Calculated properties

At the r2SCAN level, NiAgYGe₂ in I-4m2 shows a ρ_ph(300 K) in the ab plane of 21.70 μΩ·cm, a 300 K lattice-scattering resistivity along c of 11.73 μΩ·cm, an e-ph coupling constant of 0.341 and an electronic MFP λ_e (T = 300 K) of 8.409 nm.
At the PBEsol level, Cu3Ag3Al2 in P-62m (on the lattice of Au3Ag3Al2) shows a ρ_ph(300 K) in the ab plane of 16.24 μΩ·cm, a 300 K lattice-scattering resistivity along c of 12.03 μΩ·cm, an e-ph coupling constant of 0.356 and an electronic MFP λ_e (T = 300 K) of 11.11 nm.
At the r2SCAN level, AlHfSi in P-62m shows a ρ_ph(300 K) in the ab plane of 60.41 μΩ·cm, a 300 K lattice-scattering resistivity along c of 53.86 μΩ·cm, an e-ph coupling constant of 0.863 and an electronic MFP λ_e (T = 300 K) of 3.828 nm.
According to r2SCAN, BaAl2PtSi in I4mm has a ρ_ph(300 K) in the ab plane of 18.82 μΩ·cm, a 300 K lattice-scattering resistivity along c of 44.59 μΩ·cm, an e-ph coupling constant of 0.434 and an electronic MFP λ_e (T = 300 K) of 7.269 nm.
According to r2SCAN, W₂TiSb in P4₂/mmc has a ρ_ph(300 K) in the ab plane of 25.61 μΩ·cm, a 300 K lattice-scattering resistivity along c of 47.98 μΩ·cm, an e-ph coupling constant of 0.532 and an electronic MFP λ_e (T = 300 K) of 4.460 nm.
At the PBEsol level, PdRh in P4/mmm (on the lattice of RhNi) shows a ρ_ph(300 K) in the ab plane of 3.688 μΩ·cm, a 300 K lattice-scattering resistivity along c of 3.464 μΩ·cm, an e-ph coupling constant of 0.280 and an electronic MFP λ_e (T = 300 K) of 11.02 nm.
At the r2SCAN level, Al₂Sr in P4/nmm (remark: doubtful) shows a ρ_ph(300 K) in the ab plane of 34.77 μΩ·cm, a 300 K lattice-scattering resistivity along c of 325.2 μΩ·cm, an e-ph coupling constant of 0.428 and an electronic MFP λ_e (T = 300 K) of 11.56 nm.
According to r2SCAN, AuNbTiHf in P4mm has a ρ_ph(300 K) in the ab plane of 25.79 μΩ·cm, a 300 K lattice-scattering resistivity along c of 39.06 μΩ·cm, an e-ph coupling constant of 0.650 and an electronic MFP λ_e (T = 300 K) of 3.191 nm.
At the r2SCAN level, PdLaSiN in P4/nmm shows a ρ_ph(300 K) in the ab plane of 30.58 μΩ·cm, a 300 K lattice-scattering resistivity along c of 40.67 μΩ·cm, an e-ph coupling constant of 0.456 and an electronic MFP λ_e (T = 300 K) of 5.251 nm.
According to r2SCAN, NiCuSb in P4/nmm (on the lattice of RhNiSb) has a ρ_ph(300 K) in the ab plane of 18.03 μΩ·cm, a 300 K lattice-scattering resistivity along c of 19.05 μΩ·cm, an e-ph coupling constant of 0.405 and an electronic MFP λ_e (T = 300 K) of 6.130 nm.
At the r2SCAN level, PtY₂Te in R3m (remark: doubtful) shows a ρ_ph(300 K) in the ab plane of 66.35 μΩ·cm, a 300 K lattice-scattering resistivity along c of 106.9 μΩ·cm, an e-ph coupling constant of 0.312 and an electronic MFP λ_e (T = 300 K) of 7.600 nm.
At the r2SCAN level, AuB₃ in P-6m2 (on the lattice of IrB3) shows a ρ_ph(300 K) in the ab plane of 10.45 μΩ·cm, a 300 K lattice-scattering resistivity along c of 7.475 μΩ·cm, an e-ph coupling constant of 0.171 and an electronic MFP λ_e (T = 300 K) of 32.13 nm.